First-principles data

- TiRe (Cmmm), (010) surface, 13.7 Å film: DFT (PBE) surface energy 2.54 J/m²